Mg2CdZn4O7 in R3m, neutral missing Zn atom (site 3 of 4), 42 atoms per supercell / r²SCAN / net spin moment of the cell: 1.999 μB / largest spin moment on one atom: 0.359 μB
ScAl2N3 in P3m1, neutral missing N atom (site 4 of 6), 48 atoms per supercell / optPBE-vdW (remark: doubtful) / net spin moment of the cell: 0.125 μB / largest spin moment on one atom: 0.022 μB
CoCl3, neutral missing Co atom in a sheet, 32 atoms per supercell / GGA-PBEsol / net spin moment of the cell: 3 μB / largest spin moment on one atom: 0.491 μB
Bi2MoO6 in P42/mnm, Ti replacing Bi, 1 in every 8 substituted / DFT-LDA (remark: doubtful: the moment doesn't fit the electron count, so bands are partly filled on this k-mesh) / net spin moment of the cell: 0.629 μB / largest spin moment on one atom: 0.201 μB
InGa3Te3S in P3m1, neutral antisite In on the S sublattice, 32 atoms per supercell / r²SCAN+D3(BJ) (remark: doubtful: the moment doesn't fit the electron count, so bands are partly filled on this k-mesh) / net spin moment of the cell: 0.778 μB / largest spin moment on one atom: 0.130 μB
CsCr5S8 in C2/m, Se replacing S (site 1 of 4), 1 in every 16 substituted / r²SCAN (remark: not the ground state) / net spin moment of the cell: 30 μB / largest spin moment on one atom: 2.939 μB
Mg2In3GaO8 in R-3m, Pb replacing In, 1 in every 12 substituted / TM / net spin moment of the cell: 0.926 μB / largest spin moment on one atom: 0.217 μB
scheelite-type BaWO4 in I41/a, Re replacing W, 1 in every 4 substituted / GGA-PBEsol / net spin moment of the cell: 1 μB / largest spin moment on one atom: 0.632 μB
Mg2GeO4 in Imma, Bi replacing Ge, 12.5% Bi-doped / DFT-LDA / net spin moment of the cell: 0.926 μB / largest spin moment on one atom: 0.218 μB
3R graphite (C), substitutional Cl, 3.12% Cl-doped / rVV10 (remark: doubtful) / net spin moment of the cell: 0.481 μB / largest spin moment on one atom: 0.049 μB
orthorhombic CaTiO3, Ta replacing Ti, 25% Ta-doped / r²SCAN (remark: doubtful) / net spin moment of the cell: 0.280 μB / largest spin moment on one atom: 0.071 μB
CsKNaP in P-3m1, neutral missing K atom, 32 atoms per supercell / GGA-PBEsol / net spin moment of the cell: 0.999 μB / largest spin moment on one atom: 0.171 μB
Ba2AuSb in Fm-3m, neutral Au-on-Sb antisite, 32-atom cell / r²SCAN+rVV10 (remark: doubtful) / net spin moment of the cell: 2 μB
RuIr3 in I4/mmm, Co substituting for Ru, 1 in 8 / r²SCAN+rVV10 (remark: doubtful) / net spin moment of the cell: 2.523 μB
Ca2YCu2 in P4/mbm, Mn substituting for Cu, 1 in 12 / GGA-PBEsol (remark: doubtful) / net spin moment of the cell: 2.768 μB
LiHg2AlSe4 in I-4, Ag substituting for Hg (site 1 of 2), 1 in 10 / r²SCAN / net spin moment of the cell: 0.992 μB / largest spin moment on one atom: 0.126 μB
ZnFePO5 in P-1, Sb substituting for P, 1 in 4 / mTASK / net spin moment of the cell: 0.000 μB / largest spin moment on one atom: 4.266 μB
K2CuBr3 in Pnma, Se substituting for Br (site 1 of 3), 1 in 24 / DFT-LDA / net spin moment of the cell: 1 μB / largest spin moment on one atom: 0.473 μB
Na4NpO5 in I4/m, neutral O vacancy (5-fold site), 30-atom cell / LDA+U / net spin moment of the cell: 5 μB / largest spin moment on one atom: 1.676 μB
YAgSSe in P21, As substituting for Se, 1 in 8 / vdW-DF2 (remark: doubtful: the moment doesn't fit the electron count, so bands are partly filled on this k-mesh) / net spin moment of the cell: 0.809 μB / largest spin moment on one atom: 0.242 μB
InAl2BAs4 in R3m, neutral antisite As on the Al sublattice (site 2 of 2), 32 atoms per supercell / HISS (remark: doubtful) / net spin moment of the cell: 0.500 μB / largest spin moment on one atom: 0.041 μB
hexagonal delafossite ScCuO2, Gd replacing Sc, 1 in every 8 substituted / PBEsol+SOC / net spin moment of the cell: 6.954 μB / largest spin moment on one atom: 6.701 μB / largest orbital moment on one atom, in size: 0.023 μB
chalcopyrite CuGaSe2 in I-42d, Cr replacing Cu, 1 in every 8 substituted / r²SCAN+rVV10 / net spin moment of the cell: 4.999 μB / largest spin moment on one atom: 3.946 μB
huntite-type NdAl3B4O12, neutral antisite B on the Al sublattice, 40 atoms per supercell / HSE / net spin moment of the cell: 6 μB / largest spin moment on one atom: 2.896 μB